InGaAsSb (110) [P222₁, #17], thickness t = 13.0 Å
functional: HSE06
remark: doubtful: it includes the strain energy of another functional's geometry
surface energy: 0.45 J/m^2

BaMnP₂Se₈ (101̄0) [P3̄, #147], thickness t = 5.3 Å
functional: r2SCAN
remark: doubtful
net magnetic moment μ: 0.33 μ_B/atom

CaVB₄ (112̄0) [P6/mmm, #191], thickness t = 7.6 Å
functional: PBEsol
vacuum work function: 3.53 eV

corundum-type V₂O₃, substitutional hydrogen impurity at the oxygen site (H_{O}), with 8.33% hydrogen
functional: r2SCAN
electronic density of states near the Fermi level (within about 0.4 eV): 0.438 states/eV per atom
spin polarization P close to the Fermi level: 98.71 %
net μ_spin per cell: 17 μB
highest spin magnetic moment among all atomic sites: 1.806 μB

Nb₂WRh₃Al₆ [Cmmm, #65]
functional: PBEsol
isotropic aggregate VP: 6.058 km/s
polycrystalline transverse sound velocity: 3.195 km/s
Debye temperature ΘD from the average sound velocity: 435.9 K

Cs₂IrOCl₅ [Cmcm, #63], substitutional nitrogen impurity at the oxygen site (N_{O}), 1-in-4 replacement
functional: r2SCAN
net μ_spin per cell: 7 μB
highest spin magnetic moment among all atomic sites: 0.839 μB

Fe₃Ge [Pm3̄m, #221], substitutional magnesium impurity at the iron site (Mg_{Fe}), 1-in-24 replacement
functional: MACE-MPA-0 (machine-learned potential)
ΔE_sub: 0.64 eV

AlB₄P₃As₂ [R3m, #160]
functional: HSE12s
calculated widest band gap in the vicinity of the Fermi level: 0.870 eV
calculated E_gap (HOMO-LUMO): 0.870 eV

Sc5GeTe5 [C2/m], (100) surface, 6.0 Å film
functional: PBEsol
electronic density of states near the Fermi level (within about 0.2 eV): 0.667 states/eV per atom

InAl4As2Sb3 [Cm]
functional: r2SCAN
cell volume per atom: 27.6 Å3/atom

CaPd₂P₂ [P2/m, #10], neutral calcium vacancy defect (v_{Ca}), supercell size: 30 atoms, reference: pure elements
functional: r2SCAN
formation energy E_f: 3.16 eV

KHSe3 [P-1], (100) surface, 6.3 Å film
functional: HISS
calculated lowest direct bandgap: 2.449 eV